Computed values

layered hexagonal GaN doped with 16.7 cat% In, held flat, in-plane lattice fixed to that of wurtzite (0001) at -1% biaxial strain, one Ga$_{40}$In$_{8}$N$_{48}$ special quasirandom structure by HSE06 on r2SCAN+rVV10 geometries (remark: this method missed its lab check) -> calculated band gap (counting any defect levels) 2.9 eV
interstitial H near the interfaces of the HfO$_{2}$/SiO$_{2}$ stack on Si(001), 1.4 Å into the amorphous SiO2 from interface 1, the upper (001) face of Si against SiO2, bonded to 2 Si at charge +1, bonded to 1 Si at charge -1, Fermi level at the VBM of Si, against H2 molecules by HSE06 (remark: one site in one model; its rebonding leaves an atom further out short of a bond; not checked against measurements) -> formation energy (charge 0) 1.12 eV, formation energy (charge -1) 1.96 eV
Cl/Si$_{0.5}$Ge$_{0.5}$(100)-(2×1) with two Cl per dimer, one on each atom, I atom (in H2ISi; bonded to Si) of reacted SiH2I2 (split into ClH2ISi (with Cl from the slab, with no bond to the surface) and I (on Ge)), at a coverage of 0.82/nm² by r2SCAN on r2SCAN+rVV10 geometries (remark: one random arrangement of the alloy; other products may be lower) -> Bader charge of I (ground state) -0.56 e, Bader charge of I (with the core hole, counting its charge) 0.14 e, adsorbate's gain of Bader electrons with the core hole (which overstates the charge transfer) 0.23
hexagonal BN, nitrogen–aluminum defect pair (N$_{\mathrm{B}}$–Al$_{\mathrm{B}}$), at the measured lattice, charge +1, spin 1/2, about C1 symmetry, nucleus: Al with 4 N at 1.74 to 2.04 Å, part of the defect, 2.75 Å from the atom with the most spin by PBEsol on HSE06 geometries (remark: the isotropic part lacks core polarization) -> isotropic ²⁷Al hyperfine coupling a 13.9 MHz, axial ²⁷Al hyperfine coupling b (A∥ = a + 2b) 1.76 MHz